Calculated properties

[r²SCAN+rVV10] non-crystalline Si0.81Al0.19O1.91 (remark: a learned potential made the glass): high-frequency dielectric constant = 2.20, static dielectric constant ε0 = 4.18